DFT results

## TiNbN2 (space group P-6m2, no. 187), constrained to the TiMoN2 lattice
r²SCAN results
intrinsic resistivity at 300 K: 47 micro-ohm cm

## AgAl4 (space group I4/m, no. 87), constrained to the CuAl4 lattice
GGA-PBEsol results
intrinsic resistivity at 300 K: 5 micro-ohm cm

## Ta2HfC3 (space group I4/mmm, no. 139)
GGA-PBEsol results
intrinsic resistivity at 300 K: 18 micro-ohm cm

## TiTaW2 (space group P4mm, no. 99)
GGA-PBEsol results
intrinsic resistivity at 300 K: 17 micro-ohm cm

## Nb2CSn MAX phase (space group P63/mmc, no. 194)
GGA-PBEsol results
intrinsic resistivity at 300 K: 15 micro-ohm cm
observed: resistivity 57.7 μΩ cm (211 MAX phase, 300 K)

## L12 ScIn3
GGA-PBEsol results
intrinsic resistivity at 300 K: 15 micro-ohm cm

## LaRh3B2 (space group P6/mmm, no. 191)
GGA-PBEsol results
intrinsic resistivity at 300 K: 29 micro-ohm cm

## LiPd7 (space group Fm-3m)
GGA-PBEsol results
intrinsic resistivity at 300 K: 12 micro-ohm cm

## delta-AuSn (space group P63/mmc, no. 194)
r²SCAN results
intrinsic resistivity at 300 K: 12 micro-ohm cm
observed: resistivity 10 μΩ cm (nickel arsenide structure, 298 K, approximate)

## AlB2-type hafnium diboride (space group P6/mmm, no. 191), +1.5% shear, axes [1-100] and [11-20]
GGA-PBEsol results
intrinsic resistivity at 300 K: 5 micro-ohm cm
observed: unstrained HfB2 (P6/mmm): resistivity 10 μΩ cm

## TiMoC (space group I41md, no. 109)
GGA-PBEsol results
intrinsic resistivity at 300 K: 74 micro-ohm cm

## HfTaNb2C4 (space group P4/mmm)
GGA-PBEsol results
intrinsic resistivity at 300 K: 18 micro-ohm cm

## Zr2Ag (space group I4/mmm), -0.75% biaxial strain in the (001) plane
GGA-PBEsol results
intrinsic resistivity at 300 K: 27 micro-ohm cm

## cubic titanium carbide, (001) in-plane biaxial strain of +0.8%
GGA-PBEsol results
intrinsic resistivity at 300 K: 13 micro-ohm cm
observed: unstrained TiC (Fm-3m): resistivity 50 μΩ cm (293 K)

## body-centered cubic lithium metal
r²SCAN results
intrinsic resistivity at 300 K: 10 micro-ohm cm
observed: resistivity 8.55 μΩ cm (273 K, conductivity)

## ZrInN2 (space group P4/nmm), 2 + 2 superlattice
GGA-PBEsol results
intrinsic resistivity at 300 K: 27 micro-ohm cm

## lutetium (space group P63/mmc, no. 194)
r²SCAN results
intrinsic resistivity at 300 K: 51 micro-ohm cm
observed: resistivity 59 μΩ cm (298 K)

## fcc aluminum, (111) in-plane biaxial strain of +1.6%
r²SCAN results
intrinsic resistivity at 300 K: 2 micro-ohm cm
observed: unstrained Al (fcc, Fm-3m): resistivity 2.7 μΩ cm (bulk)

## AuCd-type MoPt, (010) in-plane biaxial strain of +2.25%
GGA-PBEsol results
intrinsic resistivity at 300 K: 22 micro-ohm cm

## InCu2Sn (space group P-6m2), on the lattice of AgCu2Sn
r²SCAN results
intrinsic resistivity at 300 K: 6 micro-ohm cm

## ordered MoGe0.5Si1.5 (space group P4mm, no. 99)
GGA-PBEsol results
intrinsic resistivity at 300 K: 16 micro-ohm cm

## hcp cadmium, uniaxially strained by +0.8% along [0001]
GGA-PBEsol results
intrinsic resistivity at 300 K: 11 micro-ohm cm
observed: unstrained Cd (P63/mmc): resistivity 6.83 μΩ cm (273 K, electrodeposit)

## VMoC (space group P3m1)
r²SCAN results
intrinsic resistivity at 300 K: 13 micro-ohm cm

## W7Mo (space group P-4m2)
GGA-PBEsol results
intrinsic resistivity at 300 K: 14 micro-ohm cm

## NiCuAl (space group P3m1, no. 156)
GGA-PBEsol results
intrinsic resistivity at 300 K: 8 micro-ohm cm

## W7Nb (space group Pm-3, no. 200)
GGA-PBEsol results
remark: doubtful
intrinsic resistivity at 300 K: 21 micro-ohm cm

## δ′-niobium nitride (space group P63/mmc, no. 194), (0001) in-plane biaxial strain of +2%
GGA-PBEsol results
intrinsic resistivity at 300 K: 16 micro-ohm cm
observed: unstrained NbN (phase not stated): resistivity 78 μΩ cm

## MoSi2-type Ti2Pd (space group I4/mmm, no. 139), (001) in-plane biaxial strain of -0.75%
GGA-PBEsol results
intrinsic resistivity at 300 K: 15 micro-ohm cm

## fcc Ca (space group Fm-3m), +3% shear strain between [001] and [110]
GGA-PBEsol results
intrinsic resistivity at 300 K: 10 micro-ohm cm
observed: unstrained Ca (Fm-3m): resistivity 3.42 μΩ cm (298 K)

## B2 RhAl (space group Pm-3m), at 1.5 GPa
GGA-PBEsol results
intrinsic resistivity at 300 K: 4 micro-ohm cm

## B2 TiRu (space group Pm-3m, no. 221), (001) in-plane biaxial strain of +1%
r²SCAN results
intrinsic resistivity at 300 K: 6 micro-ohm cm

## rock salt zirconium nitride, at a pressure of 5 GPa
r²SCAN results
intrinsic resistivity at 300 K: 13 micro-ohm cm
observed: ZrN (cubic, Fm-3m) at ambient pressure: resistivity 20 μΩ cm (293 K)